Simulation summary

compound	case	functional	remark	work function Φ of the uncoated substrate [eV]
clean aluminum (111) surface	ordered monolayer of the carboxylic acid C5H10O2 (R-COOH → RCOO* + ½ H2, R = butyl), 4.15 molecules per nm², 2 per cell	optB88-vdW on rev-vdW-DF2 geometries	not checked against measurements; noisy by about 0.05 eV	4.21